First-principles data

formula & system & theory & remark & result \\
\hline
near-interface Ge dangling bond backed by three Ge, HfO$_{2}$ on Ge(001) & 0.7 Å into the Ge from interface 2, the lower (001) face of Ge against HfO2, total charge 0, reaction: Ge-H + HF → Ge-F + H2 & r2SCAN+rVV10 & one path at one site in one model; an end point may not be fully relaxed; more than one step, with one saddle converged; HSE06 and r2SCAN have different tops; not checked against measurements & energy of the transition state relative to the neutral passivated site alone and HF in the gas 0.42 eV \\
carbon dangling bond with three silicon back bonds near the interface between SiO$_{2}$ and the polar surfaces of 4H-SiC & 0.8 Å into the 4H-SiC from interface 2, the C face, (000-1), of 4H-SiC against SiO2, total charge 0, reaction: C-H + HF → C-F + H2 & r2SCAN+rVV10 & one path at one site in one model; an end point may not be fully relaxed; not checked against measurements & energy of the transition state relative to the neutral passivated site alone and HF in the gas 4.59 eV; energy of the final state relative to the neutral passivated site alone and HF in the gas 1.73 eV; reaction energy from separated reactants to separated products 1.77 eV \\